compound	space group	system	functional	surface energy [J m⁻²]
Ac3Ca (221) surface	Pm-3m, No. 221	-	DFT-PBE	0.7
Rh7B3 (11-20) surface	P63mc, No. 186	-	DFT-r2SCAN	2.3
Ge2TeS3	C2	(001) surface	r2SCAN+rVV10	0.5
ThRu3Si2	P6/mmm	(10-10) surface	r2SCAN+rVV10	2.5
NbAs	I41md	(105) surface	DFT-r2SCAN	2.0
CdPt (110) surface	P4/mmm, No. 123	-	DFT-PBE	1.1
ThRu3B2	P6/mmm	(20-21) surface	r2SCAN+rVV10	2.5
BeCs2O2 (100) surface	P21/c, No. 14	-	r2SCAN+rVV10	0.3
ThGa2	I41/amd	(110) surface	r2SCAN+rVV10	1.6
Hf4NaP5 (101) surface	C2/m, No. 12	-	DFT-r2SCAN	0.7
AlPa3 (112) surface	I4/mmm, No. 139	-	r2SCAN+rVV10	1.8
Sn2CaN2 (0001) surface	P-3m1, No. 164	-	r2SCAN+rVV10	0.2
Rh2LaCaSi2 (001) surface	P4/nmm, No. 129	-	r2SCAN+rVV10	0.6
Nd2O2Se (103) surface	I4/mmm, No. 139	-	DFT-r2SCAN	0.8
RhNb (100) surface	P4/mmm, No. 123	-	r2SCAN+rVV10	3.0
TaOF3 (001) surface	Immm, No. 71	-	r2SCAN+rVV10	0.2